DFT results

## W in place of one Si atom in the top plane of the Ru/Si-terminated CsCl-type RuSi(110) surface
r2SCAN+rVV10 on rescaled rev-vdW-DF2 geometries results
remark: the same calculation in rev-vdW-DF2 missed its lab check on pure metals
E$_f$(W_Si) with respect to solid W and Si: 2.20 eV
E$_{seg}$ (vs. equivalent site 4.2 Å deep, negative when this site is preferred): -0.05 eV